DFT results

cleavage of free SnCl$_{2}$(OH)⁺ into SnCl$_{2}$ and OH with the charge remaining on SnCl$_{2}$ by ωB97M-V//ωB97X-D3(BJ) (remark: not checked against measurements) → ΔE$_{diss}$(0 K) 3.29 eV